Calculations on the S_O-S_O complex in α-quartz silicon dioxide in P3221 (charge state 0) with DFT-r2SCAN yield a Bader charge of O (one atom 4.3 Å from the defect's centre) of -1.61 e, a Bader charge of O (one atom 4.8 Å from the defect's centre) of -1.61 e and a Bader charge of O (one atom 5.2 Å from the defect's centre) of -1.62 e. With r²SCAN on r²SCAN+rVV10 geometries, we obtain for an O atom (in C8H11O2Si; bonded to C and Si, and to Hf of the surface; one of 2 alike) of the adsorbed product of the step O-H* + SiPh(OMe)3 → O-SiPh(OMe)2* + MeOH on HfO2(-111) (monoclinic, hydroxylated, 2.3 terminal OH nm⁻² + 2.3 bridging OH nm⁻²) (surface concentration Γ = 0.76 nm⁻²) (remark: the product may have lower forms) a Bader charge of O (ground state) of -1.36 e, a Bader charge of O (with the core hole, counting its charge) of -0.80 e, an adsorbate's gain of Bader electrons with the core hole (which overstates the charge transfer) of 0.19 and a range of the initial-state O 1s shifts over the like atoms (highest less lowest) of 0.18 eV. With r²SCAN on r²SCAN+rVV10 geometries, we obtain for an O atom (bonded to H and C, and to Al of the surface) of intact adsorbed iPrOH on amorphous Al2O3 with 7.2 OH per nm² (coverage 0.90 per nm²) (remark: one small patch, and a learned potential made the glass; the surface is metastable, as it has a lower form) a Bader charge of O (ground state) of -1.25 e, a Bader charge of O (with the core hole, counting its charge) of -0.94 e and an adsorbate's gain of Bader electrons with the core hole (which overstates the charge transfer) of 0.11. With r²SCAN on r²SCAN+rVV10 geometries, we obtain for a surface O atom (bonded to Ga and In; accepting an H bond from N; 1.2 Å below the adsorbate-free surface's top heavy atom) beside reacted ZrCp(NMe2)3 (turned into C11H24N3Zr (with H from the slab, on Ga and O)) on a-InGaZnO4 (6.9 OH/nm²) (surface concentration Γ = 0.86 nm⁻²) (remark: one small patch, and a learned potential made the glass; the surface is metastable, as it has a lower form; other products may be lower) a Bader charge of O (ground state) of -1.27 e and a Bader charge of O (with the core hole, counting its charge) of -0.77 e. Calculations on P_Si in sinoite (disilicon dinitride oxide) (charge state +1) with DFT-r2SCAN yield a Bader charge of O (one atom 3.3 Å from the defect's centre) of -1.64 e and a Bader charge of N (one atom 3.4 Å from the defect's centre) of -2.31 e. With DFT-r2SCAN, we obtain for the V_Hf-H_i complex in ordered Hf0.5Zr0.5O2 in Pc (polar orthorhombic, layer-by-layer Hf/Zr ordering on (001), defect charge -3) a Bader charge of O (one atom 3.7 Å from the defect's centre) of -1.34 e, a Bader charge of Zr (one atom 3.7 Å from the defect's centre) of 2.64 e and a Bader charge of Zr (one atom 3.8 Å from the defect's centre) of 2.65 e. With r²SCAN on r²SCAN+rVV10 geometries, we obtain for an O atom (in C4O4W; bonded to C; O-C 1.17 Å) of reacted W(CO)6 (split into C4O4W (on Ir and O) and 2 × CO (on Ir)) on p(2×2)-O/Ir(111) (0.25 ML, fcc hollow) (surface concentration Γ = 0.98 nm⁻²) (remark: other products may be lower) a Bader charge of O (ground state) of -1.11 e, a Bader charge of O (with the core hole, counting its charge) of -0.72 e and an adsorbate's gain of Bader electrons with the core hole (which overstates the charge transfer) of 0.87. Calculations on O_i in beta-gallium(III) oxide in C2/m (charge 0, on the O site with 3 Ga at 1.84 to 1.94 Å, atom: O with 1 O at 1.45 Å and 1 Ga at 1.91 Å, part of the defect) with DFT-r2SCAN yield a Bader charge of O (ground state) of -0.68 e. Calculations on an O atom (bonded to C, and to Al of the surface; accepting an H bond from O) of intact adsorbed acetylacetone (enol) on bare Al(111) (coverage 0.91 per nm²) with r²SCAN on r²SCAN+rVV10 geometries yield a Bader charge of O (ground state) of -1.41 e, a Bader charge of O (with the core hole, counting its charge) of -0.84 e and an adsorbate's gain of Bader electrons with the core hole (which overstates the charge transfer) of 0.39. With DFT-r2SCAN, we obtain for an extra O atom in amorphous Ru50Ta50 (in one cell, at the most stable site, with nearby atoms Ta 2.10, Ta 2.11, Ta 2.11, Ta 2.12, Ru 2.39 Å away) (remark: a learned potential made the glass) a Bader charge of O of -1.31 e, a rough partial volume of O of 6.4 Å³ and a largest displacement of a host atom (one of Ta) of 0.52 Å. Calculations on an O atom (bonded to 1 Si at 1.62 Å and 2 Pt at 2.15 to 2.23 Å; 1.7 Å into the amorphous SiO2 from the electrode's outer plane) in a stack of amorphous SiO2 film between (111)-oriented platinum electrodes with DFT-r2SCAN (remark: one small model of the interface; the stack has a lower, rebuilt form) yield a Bader charge of O (ground state) of -1.33 e and a gain of electrons on the atom with a core hole (in the bands within about 1 eV of the Fermi level) of -0.04. With DFT-r2SCAN, we obtain for an O atom (bonded to 4 Al at 1.89 to 2.03 Å; 3.9 Å into the amorphous Al2O3 from the electrode's outer plane) in a stack of amorphous Al2O3 film with TiN(001) top and bottom electrodes (remark: one small model of the interface; the stack has a lower, rebuilt form) a Bader charge of O (ground state) of -1.73 e and a gain of electrons on the atom with a core hole (in the bands within about 1 eV of the Fermi level) of 0.00. Calculations on C_i in monoclinic zirconium dioxide (charge state +2) with DFT-r2SCAN yield a Bader charge of O (one atom 2.7 Å from the defect's centre) of -1.36 e, a Bader charge of O (one atom 2.9 Å from the defect's centre) of -1.35 e, a Bader charge of Zr (one atom 2.9 Å from the defect's centre) of 2.66 e, a Bader charge of Zr (one atom 3.0 Å from the defect's centre) of 2.64 e, a Bader charge of O (one atom 3.1 Å from the defect's centre) of -1.35 e and a Bader charge of O (one atom 3.2 Å from the defect's centre) of -1.31 e. With r²SCAN on r²SCAN+rVV10 geometries, we obtain for a surface O atom (bonded to 2 Ru, and to Si of the adsorbate; 0.5 Å above the adsorbate-free surface's top heavy atom) beside reacted Si2Cl6 (split into Cl4Si2 (on O and Ru) and 2 × Cl (on Ru)) on 0.25 ML O(hcp)/Ru(0001)-(2×2) (surface concentration Γ = 0.99 nm⁻²) (remark: other products may be lower) a Bader charge of O (ground state) of -1.35 e and a Bader charge of O (with the core hole, counting its charge) of -0.88 e. With DFT-r2SCAN, we obtain for the V_Cu-H_i complex in cuprite copper(I) oxide (charge 0, atom: O with 1 H at 1.04 Å and 3 Cu at 1.89 Å, 1.0 Å from the defect) a Bader charge of O (ground state) of -1.22 e and a change in the Bader charge of O (from the perfect crystal) of -0.12 e. Calculations on Si_Hf in zircon-type hafnium orthosilicate (charge 0, atom: O with 1 Si at 1.59 Å and 1 Hf at 1.99 Å, 3.0 Å from the defect) with DFT-r2SCAN yield a Bader charge of O (ground state) of -1.47 e and a change in the Bader charge of O (from the perfect crystal) of 0.01 e.